First-principles data

Formula  Symmetry  Method  Remark  Formation energy [eV/atom]
MoSTe  P-3m1  LDA  doubtful: it includes the strain energy of another functional's geometry  -0.62
Ag2Cu2OS  Cmm2  SevenNet-l3i5 (machine-learned potential)  doubtful: it relaxed to a cell whose proportions differ from the given one's by over 8%  -0.13
TaNbCN  Pmm2  MACE-MPA-0 (machine-learned potential)  -  -0.64
SnSi7  P-43m  PBE  -  0.08
Mg2Hg3S5  Imm2  LAK  doubtful: it includes the strain energy of another functional's geometry  -0.69
Na2CuSbO4  P-6m2  SevenNet-0 (machine-learned potential)  -  -1.11
Li2GeO3  Cmc2_1  PBE+D3(BJ)  -  -2.01
PtIrAlAs  Pmn2_1  PBEsol  doubtful: it includes the strain energy of another functional's geometry  -0.51